{"formula": "P at the Mo(110)/N-terminated wurtzite AlN(000-1) coincidence interface", "case": "most stable site, solute coverage 1 atom per 0.84 nm², 6:5 coincidence cell, 19.5° rotation, AlN strained 1.4% and -0.6%", "xc": "r²SCAN", "remark": "an idealized interface, with no sites tried inside the AlN", "distance from the P solute to the nearest Mo atom [Å]": 2.40, "distance from the P solute to the nearest N atom [Å]": 2.95, "distance from the P solute to the nearest Al atom [Å]": 2.96, "net Bader charge of the P solute [e]": -0.98, "Voronoi polyhedral volume of the P solute atom [Å3]": 14.4}